OFR2 gives Co4Sc3Ta in No. 123 ((001)-plane biaxial strain: +2%) a near-Fermi-level density of states (DOS, window half-width ≈ 0.2 eV) of 0.967 states/eV per atom. Experimentally, CoPd (Fm-3m) has a saturation moment per atom of 1.16 μB (extrapolated to 0 K and infinite field, magnetic induction). GGA-PBEsol predicts that CoPd in No. 129 has a magnetic moment of 1.0 μ_B/atom. optB88-vdW gives InN5Sc4 in No. 87 ((001)-plane biaxial strain: -0.75%) a hole effective mass m_h* harmonically averaged over directions of 0.453 m₀. DFT-LDA predicts that Au4Cu3Li in No. 139 has a near-Fermi-level density of states (DOS, window half-width ≈ 0.2 eV) of 0.269 states/eV per atom. DFT-LDA gives MnRu5Si4 in No. 123 (remark: not the ground state) a near-Fermi-level density of states (DOS, window half-width ≈ 0.2 eV) of 0.418 states/eV per atom and a maximum local spin moment of 3.092 μB. HSE06+BSE predicts that K3TeO3F3 in R3 (+1.5% biaxial strain in the (0001) plane) has a ground-state direct-exciton binding energy of 2.629 eV and a first bright exciton energy E_X of 3.030 eV. PET-OMat-S (machine-learned potential) predicts that CoTa in No. 166 (remark: doubtful: the cell is unstable against strain in DFT) has a bulk modulus B of 178 GPa. rVV10 gives AsBaClPb in No. 25 (remark: without LO-TO splitting) a maximum zone-center phonon frequency (no LO-TO splitting) of 156 cm⁻¹. DFT-LDA predicts that CrS2Sr in No. 129 (keeping the BaCrS2 lattice) has a near-Fermi-level density of states (DOS, window half-width ≈ 0.2 eV) of 0.294 states/eV per atom, a degree of spin polarisation around E_F of 4.88 % and a maximum local spin moment of 2.881 μB. DFT-LDA predicts that C2H6Zn in No. 14 (at p = 4 GPa) has a hole effective mass m_h* harmonically averaged over directions of 1.619 m₀. HSE gives Br3I3K2S in No. 42 ((001)-plane biaxial strain: +2.4%) a longest I bond length in the first coordination shell of 2.704 Å. HISS predicts that AgCu5 in No. 189 has a near-Fermi-level density of states (DOS, window half-width ≈ 0.2 eV) of 0.227 states/eV per atom. HSE12s predicts that AlGa4InN6 in No. 143 has a calculated E_g^dir of 3.198 eV and a 50th-percentile optical transition energy of 9.109 eV. DFT-LDA predicts that Ni2Sc7Te2 in No. 44 (uniaxially strained by +3% along [100], zero transverse strain) has a near-Fermi-level density of states (DOS, window half-width ≈ 0.4 eV) of 1.029 states/eV per atom. SevenNet-0 (machine-learned potential) predicts that Al6Cu in No. 139 ((001)-plane biaxial strain: -1.5%) has a volume per atom of 15 Å³ per atom. DD-RSH-CAM predicts that C5H12Se4 in No. 82 has a calculated energy band gap of 6.2 eV. r²SCAN predicts that Ge2Y in No. 191 has a near-Fermi-level density of states (DOS, window half-width ≈ 0.2 eV) of 0.460 states/eV per atom and a mean Fermi velocity ⟨v_F⟩ of 7.196 10⁵ m/s. GGA-PBEsol predicts that Cd2SSe3Sn in No. 1 has a volume per atom of 27 Å³ per atom. ωB97X gives RbCuF6 in R-3m a calculated E_g^dir of 7.679 eV. HSE gives Cs2S3Si in No. 12 (uniaxially strained by +3% along [100], zero transverse strain) an average nearest-neighbor distance ⟨d_NN⟩ of 2.582 Å, a d_min(S–first shell) of 2.074 Å and a longest S bond length in the first coordination shell of 2.198 Å. r²SCAN gives CdGeLi2Se2Te2 in No. 39 a total energy with respect to the Fmm2-ordered phase of 99.88 meV per atom. SevenNet-l3i5 (machine-learned potential) predicts that PdSi2Zr2 in No. 127 has a minimum optical phonon frequency ω_min at the Γ point (imaginary modes negative) of 82.33 cm⁻¹. BEEF-vdW predicts that TiAlCu3 in R-3m (R-3m order with 37% unlike pairs) (remark: doubtful: it includes the strain energy of another functional's geometry) has a formation energy from the elements of -0.1 eV/atom. GGA-PBEsol gives Ag5Al4 in No. 71 a near-Fermi-level density of states (DOS, window half-width ≈ 0.2 eV) of 0.354 states/eV per atom.